Computed values

Ni5Pt4(100) (I4/mmm, No. 139), film 3.9 angstroms in thickness / hybrid DFT (HSE06) (remark: doubtful: the cells may be in different spin or electronic states, so their differences needn't come from the stated change) / magnetization M: 0.9 Bohr magnetons per atom
MgTi3O6 (R-3) / DFT (PBEsol) / elastic stiffness coefficient c44: 65.85 GPa / Poisson's ratio νH in the Hill approximation: 0.273 / vL (polycrystal): 8.023 km s⁻¹ / vt (polycrystal): 4.487 km s⁻¹ / Debye temperature from elastic constants: 676.3 K
CaAg2Cu9 (C2/m), neutral Cu vacancy (site 3 of 3), 36-atom cell, from the pure elements / DFT (r2SCAN) / formation enthalpy: 1.1 eV
CoNi4(001) (I4/m, No. 87), film 5.2 angstroms in thickness / DFT-LDA (remark: doubtful: it includes the strain energy of another functional's geometry) / E_surf: 3.2 J/m2
GaPd2Sr2(100) (Fdd2, No. 43), film 7.6 angstroms in thickness / PET-OMAD-S (machine-learned potential) / E_surf: 0.8 J/m2
HfS4Se2Sn2 (C2/m, No. 12), 2D sheet, 2 monolayers / r²SCAN+D3(BJ) / average nearest-neighbor distance: 2.595 angstrom / out-of-plane distance between the outermost atoms: 9.358 angstrom / average layer spacing d_avg: 6.095 angstrom
Ge4Na4O13SZr2 (P1, No. 1) / hybrid DFT (HSE06) / cell parameter a: 5.635 angstrom / b: 6.836 angstrom / c lattice constant: 9.591 angstrom
Sc2InN (Cmcm) / PET-OMAD-S (machine-learned potential) / lowest optical phonon frequency at Γ (imaginary shown as negative): 47.01 cm⁻¹
Sr2IrCdIn (Cm) / r²SCAN+SOC (remark: doubtful: it includes the strain energy of another functional's geometry) / energy relative to the composition-weighted average of Sr2IrCd2 and Sr2IrIn2 in their C2/m forms: 5.580 meV per atom
IrP4Rh (Pc, No. 7) / SevenNet-l3i5 (machine-learned potential) / volume: 15 Å³/atom
Al2AsB6P2Sb5 (Cm, No. 8) / DFT (r2SCAN) / density of states within about 0.4 eV of the Fermi energy: 0.096 states/eV per atom
ordered In0.4Ga0.6Sb (F222, No. 22), Sn-on-Sb substitution (next to 4 Ga and 2 Sb), site fraction 1/15 / PET-OMat-S (machine-learned potential) / ΔE_sub: 0.0 eV
Ni3Pt5 (P4/mmm, No. 123) / LDA (VWN) / density of states within about 0.4 eV of the Fermi energy: 1.597 states/eV per atom / near-EF spin polarization: -22.51 % / maximum local spin moment: 0.603 Bohr magnetons
AlGa2P3(010) (Cc, No. 9), film 17.3 angstroms in thickness / hybrid DFT (HSE06) / ionization energy: 5.9 eV
BaF6Re (R-3m, No. 166), Bi-on-Re substitution, site fraction 1/8 / DFT (r2SCAN) / total magnetic moment per cell: 20 Bohr magnetons / maximum local spin moment: 1.735 Bohr magnetons
Li4Os4PbSn3V4 (P-43m, No. 215) / DFT (PBEsol) / energy relative to the composition-weighted average of LiVOsSn and LiVOsPb in their F-43m forms: 0.221 meV per atom